DFT results

According to PET-OMAD-S (machine-learned potential), Ga2AlN2As (Cm, no. 8) has an elastic Debye temperature θD of 490.1 K.
At the DFT (PBEsol) level, Sc6InBi2S3 (C2/m, no. 12) shows an elastic Debye temperature θD of 268.6 K.